Task: estimate the PET-OMat-S (machine-learned potential) result for monoclinic ordered Ta0.25Nb0.75AsSe [C2] (remark: doubtful: the cell and its end members may not have kept one structure).
Answer: formation energy referenced to the Immm phases of TaAsSe and NbAsSe -0.897 meV per atom